Simulation summary

Compound  Case  Method  Remark  ΔBE(Te 3d) vs. defect-free bulk [eV]
zinc-blende cadmium telluride  Te vacancy defect (Vac$_{\mathrm{Te}}$), charge +2, atom: Te with 4 Cd at 2.76 to 2.88 Å, 4.7 Å from the defect  HSE06 ΔSCF on r2SCAN geometries  such values missed their lab check, which had only other elements  0.60